Calculated properties

GGA-PBE predicts that a (001) slab of alpha-PbO2-type germanium oxide (Pbcn) (4.8-Å-thick slab) (remark: doubtful: it includes the strain energy of another functional's geometry) has a surface formation energy of 0.68 J/m².

LDA gives a (100) slab of AlGaAs2 (P-4m2) (14.3-Å-thick slab) (remark: doubtful: it includes the strain energy of another functional's geometry) a surface formation energy of 0.88 J/m².

GGA-PBEsol gives a (0001) slab of GaAlO3 (R-3) (17.7-Å-thick slab) a surface formation energy of 1.12 J/m².

PET-MAD-S 1.6 (machine-learned potential) gives a (001) slab of titanium(IV) oxide (TiO2) (Pnma) (9.1-Å-thick slab) a surface formation energy of 0.84 J/m². As measured, TiO2 (rutile, P42/mnm) has a mean surface energy of 2.2 J/m² (surface enthalpy).